Calculated properties

## copper titanium telluride Cu2TiTe3 in Pmmn
HSE results
computed least direct gap: 1.09 eV

## ZnAu2O4 in I41/amd
HSE results
computed least direct gap: 3.14 eV

## trifluoroamine oxide in Pnma, (101)-oriented surface
r²SCAN+rVV10 results
remark: perhaps lowered by a distortion
surface energy: 0.1 J/m2

## TiGe2O6 in Pnnm
HSE results
computed band gap: 3.0 eV

## AcHO in P4/nmm
HSE results
computed least direct gap: 4.32 eV

## vanadium dioxide fluoride in Cc
r²SCAN+U results
volume: 12 Å³/atom

## Mn2Al3 in P4132
Meep, on r²SCAN results
contrast of the mask's dense lines: 91.7 %
mask's difference in best focus between two pitches: 11.4 nm

## lithium monoboride in P63/mmc, (10-10)-oriented surface
r²SCAN results
surface energy: 0.7 J/m2